{"formula": "monoclinic K2ScInO4", "sg": "P2/m, no. 10", "case": "P-for-O substitution (next to 2 In and 1 Sc), 1/16 substitution", "xc": "r2SCAN0", "remark": "doubtful", "computed widest DOS gap near the Fermi level EF [eV]": 2.567}